First-principles data

According to DFT (LDA), rutile TiO2 codoped with 1 Mg_Ti and 1 W_Ti per 16 f.u. (lowest-total-energy arrangement found, relaxed lattice and positions, Fmm2, b ≥ a in ideal rutile axes, uniform single domain at 0 K, cell held fixed) (remark: the same calculation in r2SCAN+rVV10 missed its lab check; functionals disagree on how polar it is; undoped rutile TiO2 comes out much too soft) has a dielectric constant along c between fields of ±1 MV/cm of 199, a dielectric polarization induced by a c-axis bias of 1 MV/cm of the stiffer polarity of 16.86 μC cm⁻², a dielectric energy density at 1 MV/cm along the stiffer of the ±c directions of 7.55 J/cm³, a polarization change ΔP from 0 to 1 MV/cm along the softer of the ±c directions of 18.26 μC cm⁻² and a c-axis energy storage density (ESD) at 1 MV/cm for the softer polarity of 8.37 J/cm³.